First-principles data

Within Tersoff (force field), 2H-Si<sub>0.5</sub>Ge<sub>0.5</sub> (under uniaxial strain of -3% in the [11-20] direction) is found to have an E(ε) − E(0) of 8.668 meV per atom and a uniaxial stress σ (positive in tension) of -4.256 GPa.